Calculated properties

r²SCAN+U predicts that monoclinic Ag3Ni3TeO8 (space group #12) has a total magnetic moment per atom of 0.1 Bohr magnetons per atom.
DFT-r2SCAN gives monoclinic intermetallic SrPd2Sn2 (space group #12) a stiffness matrix element C44 of 15.8 GPa, a stiffness matrix element C55 of 26.0 GPa, a stiffness matrix element C66 of 18.3 GPa, a stiffness matrix element C15 of 7.3 GPa, a stiffness matrix element C25 of -9.8 GPa and a stiffness matrix element C35 of -2.2 GPa.
DFT-r2SCAN predicts that La3AuGa2 (space group P4/mmm) has an ε″ (interband, 3 eV) of 8.6 and an ε″ (interband, 5 eV) of 7.3.
DFT-r2SCAN predicts that CaNi2Al3 (space group Cmcm) has an average Bader volume of Ca of 14.7 Å^3, an average Bader volume of Ni of 24.0 Å^3 and an average Bader volume of Al of 12.0 Å^3.
DFT-r2SCAN gives CuCo3Sn2S8 (space group Imm2) an average volume per atom of 18 Å3/atom.
r²SCAN+U gives hexagonal RbFe(HPO3)2 (space group #186) a stiffness matrix element C11 of 170 GPa, a stiffness matrix element C12 of 58.7 GPa, a stiffness matrix element C13 of 21.7 GPa, a stiffness matrix element C33 of 40.3 GPa and a stiffness matrix element C44 of 14.1 GPa.
DFT-r2SCAN gives CaIrAsO6 (space group P-31c) a stiffness matrix element C11 of 283 GPa, a stiffness matrix element C12 of 143 GPa, a stiffness matrix element C13 of 64.0 GPa, a stiffness matrix element C33 of 125 GPa, a stiffness matrix element C44 of 48.8 GPa and a stiffness matrix element C15 of 15.7 GPa.
r²SCAN+rVV10 gives Cu2BeSiTe4 (space group I-42m) a normalized first moment of the occupied Te 5p projected density of states about the VBM of -3.74 eV.
DFT-HSE06 predicts that monoclinic Gd2OS2 (space group #14) has a calculated band-gap energy of 3.5 eV.
DFT-r2SCAN predicts that monoclinic Cs2MgGeO4 (space group #7) has an energy offset between the first and second valence bands of 0.00 eV.
DFT-r2SCAN predicts that Pd2PtAg2Au2 (space group C2/m) has an electron occupation of the 5d subshell per gold atom of 9.8 and an occupied Au 5d band center relative to the Fermi level of -4.13 eV.
DFT-r2SCAN gives hexagonal intermetallic CePdHg (space group #189) a N(E_F) with SOC of 0.91 per eV per atom.
DFT-r2SCAN predicts that NdPdGa (space group Pnma) (remark: metallic, and in good metals electrons carry most of the heat) has an electron thermal conductivity k_e at 300 K (WF law) of 10 W m-1 K-1, a bulk/shear modulus ratio of 4.11, a speed of sound (longitudinal) of 3.80 km s⁻¹, a shear sound velocity of 1.63 km s⁻¹, a Debye-averaged speed of sound of 1.84 km s⁻¹, a Θ_D of 199 K and a κ_min of 0.52 W m-1 K-1.
r²SCAN + spin-orbit coupling predicts that monoclinic zirconium cobalt iridium antimonide (Zr2CoIrSb2) (space group #6) has a spin splitting of the valence band of 0.00 meV, a spin splitting of the conduction band of 15 meV and a spin-splitting parameter α of the conduction band of 0.14 eV Å.
DFT-r2SCAN gives BaAl2O4 (space group P212121) an average Bader volume of Ba of 25.4 Å^3, an average Bader volume of Al of 3.5 Å^3 and an average Bader volume of O of 17.8 Å^3.
DFT-r2SCAN predicts that Tl2Mn2InS6 (space group C2/m) has an average volume per atom of 23 Å3/atom.
r²SCAN+U predicts that orthorhombic LiFeSe4O10 (space group #30) has an average Bader volume of Li of 3.2 Å^3, an average Bader volume of Fe of 7.8 Å^3, an average Bader volume of Se of 13.7 Å^3 and an average Bader volume of O of 14.5 Å^3.
DFT-r2SCAN gives HfIrPt (space group Cmcm) a first-neighbor distance r(Hf–Pt) of 2.63 Å and a NN Ir–Ir separation of 2.74 Å.
DFT-HSE06 predicts that monoclinic sodium actinium iodide (NaAcI4) (space group #12) has a calculated E_g (direct) of 3.66 eV, a calculated energy gap including spin-orbit interaction of 3.22 eV and a calculated lowest direct energy gap with spin–orbit effects of 3.44 eV.
DFT-r2SCAN gives orthorhombic intermetallic VMn3Rh4 (space group #47) a saturation magnetisation μ_0M_s of 1.48 T and a spin polarization at the Fermi level of 57 %.
DFT-r2SCAN predicts that orthorhombic sodium platinum iridium oxide (NaPtIrO4) (space group #74) has a formation energy from the elements of -1.0 eV atom⁻¹.
DFT-r2SCAN gives hexagonal intermetallic HfZnAl (space group #194) a formation energy from the elements of -0.4 eV atom⁻¹.
r²SCAN+rVV10 shifted to the HSE06 gap gives tetragonal francium thallium chloride (Fr4TlCl5) (space group #79) an energy at which direct absorption first reaches 1 per micrometre of 5.15 eV, a calculated onset energy in excess of the band gap E_g of 0.03 eV, an energy at which direct absorption first reaches 10 per micrometre of 5.15 eV, a direct absorption coefficient at 589 nm of 0.00 per μm and an ideal solar cell efficiency for a 0.5 μm thick absorber with direct absorption only of 0.0 %.
DFT-r2SCAN predicts that tetragonal barium indium phosphide (Ba4In2P) (space group #139) has an unscreened free-carrier plasma energy ħω_p of 3.00 eV, a minimum unscreened plasma energy over polarizations of 1.59 eV, a lowest plasmon energy of 8.95 eV, a solar absorptivity of the opaque material of 55 %, a daylight transmittance of a 10 nm film of 44 % and a spectral width of the indefinite-permittivity range of 0.00 eV.
DFT-r2SCAN predicts that trigonal Ba3BiTe2O9 (space group #164) has a formation energy from the elements of -2.0 eV atom⁻¹.
r²SCAN+rVV10 gives tetragonal lithium beryllium iodide (Li2BeI4) (space group #121) an average volume per atom of 34 Å3/atom.
DFT-r2SCAN gives trigonal intermetallic Co2NiGa3 (space group #164) an average volume per atom of 12 Å3/atom.
DFT-r2SCAN gives orthorhombic intermetallic SrMgPd (space group #62) a principal EFG component V_zz at the Sr site of 2.99 ×10²¹ V/m², a (V_xx − V_yy)/V_zz at the Sr site of 0.03, a magnitude of the Sr quadrupole coupling constant of 22.0 MHz, a highest nuclear quadrupole resonance frequency of strontium of 3.67 MHz, a principal EFG component V_zz at the Mg site of 0.08 ×10²¹ V/m² and a (V_xx − V_yy)/V_zz at the Mg site of 0.31.
DFT-r2SCAN gives Nb6Mo3Rh (space group P21/m) a formation energy from the elements of -0.2 eV atom⁻¹.
r²SCAN+U+rVV10 predicts that rhombohedral nickel bromide (NiBr2) (space group #166) has an effective hole mass parallel to the ab plane of 1.5 m_e.
r²SCAN+U gives trigonal rubidium nickel osmium oxide (Rb2NiOsO6) (space group #164) an E_hull of 158 meV atom⁻¹, a mass density of 5.36 g cm⁻³ and an energy of formation including the spin-orbit interaction of -1.359 eV atom⁻¹.
DFT-r2SCAN predicts that Li2CdSb (space group Fm-3m) has a Cd 4d contribution to N(E_F) in states per eV per Cd atom of 0.004, a Sb 5s contribution to N(E_F) in states per eV per Sb atom of 0.032 and a Sb 5p contribution to N(E_F) in states per eV per Sb atom of 0.33.